Task: estimate the r2SCAN result for YLa3O6 in P-3m1 (NM calculation).
Answer: ρ 6.34 g/cm³ and cohesion energy 6.98 eV atom⁻¹

Q: What does r2SCAN give for IrFeV2 in P-4m2?
A: The ρ is 10.99 g/cm³, the decomposition energy (negative if stable) is 48 meV per atom, the cohesion energy is 5.67 eV atom⁻¹ and the DOS at E_F is 0.53 per eV per atom.

Task: estimate the r2SCAN result for AlScMgO4 in R3m.
Answer: ΔE_f -3.4 eV atom⁻¹

Task: estimate the r2SCAN result for Ba2NaB17C in P4mm.
Answer: ρ 3.68 g/cm³, cohesion energy 6.00 eV atom⁻¹ and DOS at E_F 0.02 per eV per atom

Q: What does r2SCAN give for RuGa2O6 in Pbcn?
A: The ΔE_f is -1.5 eV atom⁻¹.

Q: What does r2SCAN give for Fe4ThYB4 in P4/mmm?
A: The volume per atom is 12 Å3/atom.

Task: estimate the r2SCAN result for NbInSn in P4/nmm.
Answer: ρ 8.22 g/cm³, decomposition energy (negative if stable) 116 meV per atom, cohesion energy 4.05 eV atom⁻¹ and DOS at E_F 0.44 per eV per atom

Q: What does r2SCAN give for Ba3SnTe in Pnma?
A: The ρ is 4.85 g/cm³, the decomposition energy (negative if stable) is 79 meV per atom and the cohesion energy is 3.56 eV atom⁻¹.

Task: estimate the r2SCAN result for Cu3SiO3 in Pmma.
Answer: magnetic moment per atom 0.0 μ_B/atom

Task: estimate the r2SCAN+U result for FeOsO4 in P21212.
Answer: largest site-resolved magnetic moment 3.85 μB, magnetisation μ_0M 0.00 T and ferromagnetic stabilization energy relative to the lowest competing magnetic order -116 meV per magnetic atom

Q: What does r2SCAN give for ScHfSi in P4/nmm?
A: The ρ is 7.35 g/cm³, the decomposition energy (negative if stable) is 129 meV per atom, the cohesion energy is 5.64 eV atom⁻¹ and the DOS at E_F is 0.61 per eV per atom.

Task: estimate the r2SCAN result for Ba2GaSbO6 in Fm-3m.
Answer: modulus of rigidity 90 GPa and modulus of elasticity in tension 227 GPa

Q: What does spin-polarised G0W0@r2SCAN (with r2SCAN+U's spin-orbit coupling added) give for spinel Rh2CoO4 (start: r²SCAN)?
A: The r2SCAN+G0W0 band gap with SOC is 1.85 eV, the energy separation between spin-up and spin-down conduction band minima from single-shot GW on r2SCAN with SOC is 0.00 eV and the position of the lowest empty d state relative to the CBM from r²SCAN-based G₀W₀ with spin-orbit coupling is 0.00 eV.

Task: estimate the r2SCAN result for Pd2NiMg in P4/mmm.
Answer: modulus of rigidity 51 GPa and modulus of elasticity in tension 136 GPa

Task: estimate the r2SCAN result for NiLa2Ba2As4 in P2_1/c.
Answer: ΔE_f -1.3 eV atom⁻¹

Task: estimate the r2SCAN result for AlMgLuLa in F-43m.
Answer: ρ 5.84 g/cm³, decomposition energy (negative if stable) 36 meV per atom, cohesion energy 3.65 eV atom⁻¹ and DOS at E_F 0.58 per eV per atom

Task: estimate the r2SCAN result for TiHfAg2O5 in P1.
Answer: theoretical minimum direct band gap 0.32 eV

Task: estimate the r2SCAN result for HfAl2CaO6 in I4_1/a.
Answer: ΔE_f -3.4 eV atom⁻¹

Task: estimate the r2SCAN+U result for Cu3MgGeTc3O12 in R3.
Answer: energy lowering from the trial's own spin structure to the most stable one found, whether collinear or non-collinear 13.5 meV per magnetic atom, non-collinear energy gain ΔE at fixed cell and atomic positions 11.9 meV per magnetic atom, angle between the nearest non-collinear spins 121 deg, energy gain of noncollinear order over the lowest collinear state 13.5 meV per magnetic atom, energy gain of noncoplanar order over the lowest coplanar or collinear state 0.0 meV per magnetic atom and energy of the FM state above the lowest magnetic order (collinear or noncollinear) 167 meV per magnetic atom

Q: What does r2SCAN+U give for Ti3O2 in C2/m?
A: The magnetic moment per atom is 0.0 μ_B/atom.

Q: What does r2SCAN give for Ba4Ag3Au15 in R32?
A: The magnetic moment per atom is 0.0 μ_B/atom.

Task: estimate the r2SCAN+rVV10 result for In2Zn2Se5 in I-4.
Answer: volume per atom 26 Å3/atom

Task: estimate the r2SCAN result for La2ScNiPt2C4 in Pmm2.
Answer: ρ 8.51 g/cm³, decomposition energy (negative if stable) 85 meV per atom, cohesion energy 6.42 eV atom⁻¹ and DOS at E_F 0.43 per eV per atom

Q: What does r2SCAN give for CdRuLu2 in Pm-3m?
A: The theoretical bandgap energy is 0.0 eV.